LaNiSi₂Tc (I4̄m2)
functional: DFT-r2SCAN
Drude plasma frequency: 3.74 eV
r.m.s. Fermi speed: 3.57 ×10⁵ m/s
λ × ρ0: 14.7 ×10⁻¹⁶ Ω m²
minimum plasma frequency: 3.16 eV
largest intraband plasma frequency: 4.68 eV
product of resistivity and electron mean free path along the most favourable axis: 10.1 ×10⁻¹⁶ Ω m²

CaMnNiP₂ (I4̄m2)
functional: DFT-r2SCAN
Drude plasma frequency: 3.49 eV
r.m.s. Fermi speed: 3.97 ×10⁵ m/s
λ × ρ0: 18.9 ×10⁻¹⁶ Ω m²
minimum plasma frequency: 3.16 eV
largest intraband plasma frequency: 4.07 eV
product of resistivity and electron mean free path along the most favourable axis: 12.9 ×10⁻¹⁶ Ω m²

AlNi₂Sc₃ (Fd3̄m)
functional: DFT-r2SCAN
Drude plasma frequency: 1.84 eV
r.m.s. Fermi speed: 1.71 ×10⁵ m/s
λ × ρ0: 27.2 ×10⁻¹⁶ Ω m²

InSrZn (P6₃/mmc)
functional: DFT-r2SCAN
Drude plasma frequency: 4.80 eV
r.m.s. Fermi speed: 6.80 ×10⁵ m/s
λ × ρ0: 15.5 ×10⁻¹⁶ Ω m²
minimum plasma frequency: 3.97 eV
largest intraband plasma frequency: 6.12 eV
product of resistivity and electron mean free path along the most favourable axis: 10.1 ×10⁻¹⁶ Ω m²

B₁₀CoTh₂ (Pbam)
functional: DFT-r2SCAN
Drude plasma frequency: 3.41 eV
r.m.s. Fermi speed: 5.00 ×10⁵ m/s
λ × ρ0: 22.1 ×10⁻¹⁶ Ω m²
minimum plasma frequency: 2.53 eV
largest intraband plasma frequency: 4.10 eV
product of resistivity and electron mean free path along the most favourable axis: 15.4 ×10⁻¹⁶ Ω m²

Ca₂Pt₄Zn₅ (Fmmm)
functional: DFT-r2SCAN
Drude plasma frequency: 3.90 eV
r.m.s. Fermi speed: 7.06 ×10⁵ m/s
λ × ρ0: 24.4 ×10⁻¹⁶ Ω m²
minimum plasma frequency: 2.15 eV
largest intraband plasma frequency: 5.56 eV
product of resistivity and electron mean free path along the most favourable axis: 13.2 ×10⁻¹⁶ Ω m²

CaRhIrP2 (C2/m)
functional: DFT-r2SCAN
Drude plasma frequency: 3.52 eV
r.m.s. Fermi speed: 4.63 ×10⁵ m/s
λ × ρ0: 19.5 ×10⁻¹⁶ Ω m²
minimum plasma frequency: 2.18 eV
largest intraband plasma frequency: 4.25 eV
product of resistivity and electron mean free path along the most favourable axis: 13.1 ×10⁻¹⁶ Ω m²

Au₃Ga₄SbSr₂ (P4̄m2)
functional: DFT-r2SCAN
Drude plasma frequency: 4.27 eV
r.m.s. Fermi speed: 6.85 ×10⁵ m/s
λ × ρ0: 19.6 ×10⁻¹⁶ Ω m²
minimum plasma frequency: 2.58 eV
largest intraband plasma frequency: 4.90 eV
product of resistivity and electron mean free path along the most favourable axis: 15.1 ×10⁻¹⁶ Ω m²

Mg₄Pd₂Pt (R3̄m)
functional: DFT-r2SCAN
Drude plasma frequency: 5.81 eV
r.m.s. Fermi speed: 7.76 ×10⁵ m/s
λ × ρ0: 11.9 ×10⁻¹⁶ Ω m²
minimum plasma frequency: 5.73 eV
largest intraband plasma frequency: 5.85 eV
product of resistivity and electron mean free path along the most favourable axis: 11.8 ×10⁻¹⁶ Ω m²

Sn₂Y (Cmmm)
functional: DFT-r2SCAN
Drude plasma frequency: 4.48 eV
r.m.s. Fermi speed: 7.50 ×10⁵ m/s
λ × ρ0: 19.3 ×10⁻¹⁶ Ω m²
minimum plasma frequency: 3.96 eV
largest intraband plasma frequency: 4.84 eV
product of resistivity and electron mean free path along the most favourable axis: 16.8 ×10⁻¹⁶ Ω m²

Cu₂Ge₄Sc₃ (C2/m)
functional: DFT-r2SCAN
Drude plasma frequency: 3.16 eV
r.m.s. Fermi speed: 4.92 ×10⁵ m/s
λ × ρ0: 25.2 ×10⁻¹⁶ Ω m²
minimum plasma frequency: 2.67 eV
largest intraband plasma frequency: 3.46 eV
product of resistivity and electron mean free path along the most favourable axis: 22.0 ×10⁻¹⁶ Ω m²

Ca6Mg2Ir (Fm-3m)
functional: DFT-r2SCAN
Drude plasma frequency: 3.38 eV
r.m.s. Fermi speed: 5.28 ×10⁵ m/s
λ × ρ0: 23.9 ×10⁻¹⁶ Ω m²